Simulation summary

gas-phase dissociative ionization e⁻ + Hf(NEtMe)4 → Hf(NEtMe)3 + NEtMe⁺ (rearranged) + 2 e⁻ by PBE0-D3(BJ)//ωB97X-D3(BJ) (remark: not checked against measurements) → E_th (thermochemical, 0 K) 9.21 eV
dissociative attachment of a free electron to an isolated CrF molecule to form Cr⁻ and F by r²SCAN-D4//ωB97X-D3(BJ) (remark: not checked against measurements) → E_th (thermochemical, 0 K) 4.64 eV
the gas-phase dissociative electron attachment e⁻ + TiF(OH)3 → Ti(OH)3 + F⁻ by CCSD(T)//ωB97X-D3(BJ) (remark: not checked against measurements) → E_th (thermochemical, 0 K) 2.50 eV
gas-phase dissociative electron attachment e⁻ + SbMe2(SMe) → SbMe2⁻ + SMe by B2GP-PLYP-D3(BJ)//ωB97X-D3(BJ) (remark: not checked against measurements) → E_th (thermochemical, 0 K) 1.73 eV
gas-phase dissociative ionization e⁻ + BF3(py) → BF3 + pyridine⁺ + 2 e⁻, py: pyridine by ωB97M-V//ωB97X-D3(BJ) (remark: not checked against measurements) → E_th (thermochemical, 0 K) 10.12 eV
CHFCN⁻ + H dissociation channel of electron attachment to an isolated CH2FCN molecule, parent molecule: fluoroacetonitrile by PBE0-D3(BJ)//ωB97X-D3(BJ) (remark: not checked against measurements) → E_th (thermochemical, 0 K) 2.26 eV
gas-phase ion-pair formation e⁻ + MoCpCl(CO)2 → MoCpCl(CO)⁻ + CO⁺ + e⁻ by B2GP-PLYP-D3(BJ)//ωB97X-D3(BJ) (remark: not checked against measurements; a ground state's spin is unsure) → E_th (thermochemical, 0 K) 14.08 eV
gas-phase dissociative ionization e⁻ + SiMe2(SMe) → SiMe2⁺ + SMe + 2 e⁻ by ωB97M-V//ωB97X-D3(BJ) (remark: not checked against measurements) → E_th (thermochemical, 0 K) 10.30 eV
gas-phase dissociative electron attachment e⁻ + MoMeF → MoMe⁻ + F by B2GP-PLYP-D3(BJ)//ωB97X-D3(BJ) (remark: not checked against measurements; spin-contaminated) → E_th (thermochemical, 0 K) 4.72 eV
gas-phase dissociative electron attachment e⁻ + Ge(O)Me → GeMe⁻ + O by B2GP-PLYP-D3(BJ)//ωB97X-D3(BJ) (remark: not checked against measurements) → E_th (thermochemical, 0 K) 3.89 eV
gas-phase negative ion formation via e⁻ + SbOCl → SbCl + O⁻ by ωB97M-V//ωB97X-D3(BJ) (remark: not checked against measurements) → E_th (thermochemical, 0 K) 2.87 eV
SiCl3⁻ + Br dissociation channel of electron attachment to an isolated SiCl3Br molecule by ωB97M-V//ωB97X-D3(BJ) (remark: not checked against measurements) → E_th (thermochemical, 0 K) 0.88 eV
Re(NH2)⁻ + O dissociation channel of electron attachment to an isolated ReO(NH2) molecule by PBE0-D3(BJ)//ωB97X-D3(BJ) (remark: not checked against measurements; a structure keeps a stray imaginary mode) → E_th (thermochemical, 0 K) 6.05 eV
gas-phase ion-pair formation e⁻ + triaz → (CH3)2CHNNN⁻ + iPr⁺ + e⁻, parent molecule: the neutral radical of the 1,3-diisopropyltriazenido ligand by r²SCAN-D4//ωB97X-D3(BJ) (remark: not checked against measurements) → E_th (thermochemical, 0 K) 7.88 eV
electron-induced dipolar dissociation of gaseous MoOClI into O⁻ and MoClI⁺ by CCSD(T)//ωB97X-D3(BJ) (remark: not checked against measurements; some of this molecule's thresholds have a large triples correction) → E_th (thermochemical, 0 K) 13.68 eV
electron-impact cracking of GaF2Cl gas to GaF2⁺ + Cl + 2e⁻ by CCSD(T)//ωB97X-D3(BJ) (remark: not checked against measurements) → E_th (thermochemical, 0 K) 13.40 eV
gas-phase dissociative electron attachment e⁻ + Ru(chd) → Ru⁻ + chd, chd: 1,3-cyclohexadiene by CCSD(T)//ωB97X-D3(BJ) (remark: not checked against measurements; some of this molecule's thresholds have a large triples correction; an atom's spin-orbit lowering may be too small) → E_th (thermochemical, 0 K) 1.49 eV
gas-phase dissociative electron attachment e⁻ + TaO(OMe)3 → TaO(OMe)2⁻ + OCH3 by PBE0-D3(BJ)//ωB97X-D3(BJ) (remark: not checked against measurements) → E_th (thermochemical, 0 K) 3.89 eV
gas-phase dissociative electron attachment e⁻ + HfCp2(OMe) → HfCp(OMe)⁻ + Cp by B2GP-PLYP-D3(BJ)//ωB97X-D3(BJ) (remark: not checked against measurements; spin-contaminated) → E_th (thermochemical, 0 K) 4.26 eV
gas-phase dissociative electron attachment e⁻ + MoO2(Me-amd) → MoO(Me-amd)⁻ + O, Me-amd: N,N'-dimethylacetamidinato by PBE0-D3(BJ)//ωB97X-D3(BJ) (remark: not checked against measurements; a ground state's spin is unsure) → E_th (thermochemical, 0 K) 6.46 eV
the gas-phase dissociative ionization e⁻ + CH2CHO → CHCHO⁺ (rearranged) + H + 2 e⁻, parent molecule: vinoxy radical by ωB97M-V//ωB97X-D3(BJ) (remark: not checked against measurements) → E_th (thermochemical, 0 K) 11.03 eV
ion-pair production in the gas phase (e + Fe(C4H6)(CO) → CO⁺ + Fe(C4H6)⁻ + e), ligand: butadiene by ωB97M-V//ωB97X-D3(BJ) (remark: not checked against measurements; spin-contaminated; a ground state's spin is unsure) → E_th (thermochemical, 0 K) 15.10 eV
gas-phase negative ion formation via e⁻ + CoHF2 → CoF2 + H⁻ by B2GP-PLYP-D3(BJ)//ωB97X-D3(BJ) (remark: not checked against measurements; spin-contaminated) → E_th (thermochemical, 0 K) 0.38 eV
electron-induced dipolar dissociation of gaseous SnCl2(OH2) into Cl⁻ and SnCl(OH2)⁺ by PBE0-D3(BJ)//ωB97X-D3(BJ) (remark: not checked against measurements) → E_th (thermochemical, 0 K) 6.95 eV